- rutile stannic oxide, N-N pair (N_O–N_O), charge +2, spin 1, about C1 symmetry, nucleus: Sn with 5 O at 2.00 to 2.06 Å and 1 N at 2.26 Å, 3.17 Å from the atom with the most spin: r2SCAN on HSE06 geometries (remark: the isotropic part lacks core polarization) Fermi contact term of the ¹¹⁹Sn hyperfine interaction -342 MHz, A_dip(¹¹⁹Sn) (A∥ = A_iso + 2A_dip) -17.4 MHz